Rb3(SO4)F [I4/mcm] was studied in r²SCAN, where its density of states effective mass for electrons equals 0.46 m₀, its effective DOS N_c (T = 300 K) equals 7.9e+18 cm^-3, its energy offset of the second conduction band from the first equals 1.96 eV, its m_h* equals 6.6 m₀, its hole density-of-states effective mass equals 14 m₀ and its effective density of states in the valence band at 300 K equals 1.4e+21 cm^-3.